DFT results

When the reaction CH3* + H* → CH2* + H2(g) (elimination from an adsorbed fragment; the group's H leaves with the other site's H, and its C atom bonds to that site) at an atom of a step's edge and the lower terrace's nearest (Si-CH3 and C-H) on otherwise H-covered 4H-SiC(000-1) with bilayer steps (2.62 nm² cell) is calculated with rev-vdW-DF2//r2SCAN+rVV10 (remark: not checked against measurements), the net reaction energy to the desorbed, separated products is 2.32 eV, the reaction energy to the adsorbed products, before desorption is 2.27 eV and the E_des of the gaseous product is 0.05 eV.
When the reaction [CHO2]* + Ru(tmm)(CO)3 → [CHO2]Ru(tmm)(CO)2* + CO (Ru(tmm)(CO)3 = tricarbonyl(trimethylenemethane)ruthenium) at a full inhibitor layer of HCOOH (bound by HCOOH + OH* → CHO2* + H2O; 4.1 per nm²), less one molecule per cell, on a-SiO₂ with a surface OH coverage of 4.1 per nm² (1.45 nm² surface unit cell) is calculated with ωB97M-V//r2SCAN+rVV10 (remark: not checked against measurements; one patch of a glass that a learned potential made; the slab has a lower form), the reaction energy to the adsorbed products, relative to the separated reactants is 0.42 eV and the ΔE_rxn (separated reactants → separated products) is 0.56 eV.
We ran rev-vdW-DF2 on CH₃C(CH₂)O(a) → CH₃C(CH)O(a) + H(a) on TiN(100)-N/Ti (remark: not checked against measurements) and found that its ΔrE for separately adsorbed species is 1.07 eV.
When the reaction Ru(tmm)(CO)3 → Ru(tmm)(CO)2* + CO (Ru(tmm)(CO)3 = tricarbonyl(trimethylenemethane)ruthenium) at a full inhibitor layer of aniline (bound by aniline + OH* → C6H6N* + H2O; 4.2 per nm²), less one molecule per cell, on a-HfO₂ with a surface OH coverage of 6.7 per nm² (1.19 nm² surface unit cell) is calculated with ωB97M-V//r2SCAN+rVV10 (remark: not checked against measurements; one patch of a glass that a learned potential made), the ΔE_rxn (separated reactants → separated products) is 1.23 eV.
When Si₂H₆* → 2 SiH₃* on F-precovered Mo(110) (7.1 F/nm²) (1.12 nm² surface supercell) is calculated with optB88-vdW//rev-vdW-DF2 (remark: not checked against measurements; the layer rearranges into a higher form than its reference, and a lower one may exist; an adsorbate has partly split; an adsorbed state may be short-lived; it may split as it lands), the ΔrE for separately adsorbed species is -0.71 eV.
When the reaction SiFCH3* → CH3* + SiF* on Si-terminated PtSi(011) (axes b < a < c) is calculated with rev-vdW-DF2 (remark: not checked against measurements), the ΔrE for separately adsorbed species is -0.53 eV.
When the reaction Ta-O + NH3 → Ta-NH2 + H-O of one molecule with one Ta-O bond in non-crystalline Ta₂O₅ (scissile bond of 1.92 Å chosen to give a low-energy product, attacked Ta center 5-fold coordinated by O, departing O 2-fold by Ta with a bond angle of 153°) is calculated with r2SCAN+rVV10 (remark: this method missed its lab check on reaction energies; a learned potential made the glass; other bonds change too; the search is unsure in glasses with a metal; the attacked bond doesn't fully break), the ΔrE relative to the infinitely separated molecule and glass, negative if exoergic is -0.66 eV.
We ran rev-vdW-DF2 on the reaction IrO(Me-amd)* → IrO* + Me-amd* on Ir(111) (Me-amd: N,N'-dimethylacetamidinate) (remark: this method puts whole depositions too far uphill) and found that its ΔrE for separately adsorbed species is -0.44 eV.
We ran rev-vdW-DF2//r2SCAN+rVV10 on the reaction Hf(NMe2)4 → C8H23HfN4* + H* (by C-H scission; Hf(NMe2)4 = tetrakis(dimethylamido)hafnium) on clean (110) surface of NiAl (0.92 nm² surface unit cell) (remark: not checked against measurements) and found that its annealed-surface reaction energy, separated reactants to adsorbed products is -1.78 eV.
We ran r2SCAN+rVV10 on the reaction [C2H3O2]* + MoO2(acac)2 → acac* + [C2H3O2]MoO2(acac) (MoO2(acac)2 = bis(acetylacetonato)dioxomolybdenum) at a full inhibitor layer of acetic acid (bound by AcOH + NH2* → C2H3O2* + NH3; 4.3 per nm²) on a-Si₃N₄ surface bearing 4.3 NH₂ groups and 4.3 NH groups per nm² (1.16 nm² surface unit cell) (remark: not checked against measurements; its edge-sharing tetrahedra may be unusually reactive; one patch of a glass that a learned potential made; the slab has a lower form) and found that its reaction energy to the adsorbed products, relative to the separated reactants is 1.16 eV and its ΔE_rxn (separated reactants → separated products) is 0.74 eV.
We ran optB88-vdW//rev-vdW-DF2 on Al(CH₃)Cl₂* → AlCl₂* + CH₃* on Ru(0001) (remark: this method puts whole depositions too far uphill; a bond is so stretched that an adsorbate may be little more than its pieces) and found that its ΔrE for separately adsorbed species is 0.02 eV.
When the reaction Cl* + H* → HCl(g) (recombinative desorption) at neighbouring atoms of two dimers in one row (Si-Cl and Si-H) on otherwise clean silicon (001)-2×1 surface with one phosphorus atom just beneath the site (surface cell area 2.36 nm²) is calculated with rev-vdW-DF2//r2SCAN+rVV10 (remark: not checked against measurements), the net reaction energy to the desorbed, separated products is 2.63 eV.
We ran rev-vdW-DF2 on the reaction CHCO* → CHC* + O* on Rh(211) (remark: not checked against measurements) and found that its ΔrE for separately adsorbed species is -0.33 eV.
When the reaction CCHCHCHC* → CHCHC* + CHC* on Al-terminated γ-TiAl(110) is calculated with rev-vdW-DF2 (remark: not checked against measurements), the ΔrE for separately adsorbed species is 0.46 eV.
When cyclo[C(O)CHCHCHCHCHCHCH]_ad + O_ad → cyclo[C(O)CCHCHCHCHCHCH]_ad + OH_ad on the (111) surface of Cu is calculated with rev-vdW-DF2 (remark: not checked against measurements), the ΔrE for separately adsorbed species is 0.24 eV.
When the reaction IrF6* + Si* → IrF5* + SiF* on Si-terminated IrSi(011) (axes b < a < c) is calculated with r2SCAN+rVV10//rev-vdW-DF2 (remark: this method puts whole depositions too far uphill), the ΔrE for separately adsorbed species is -2.68 eV.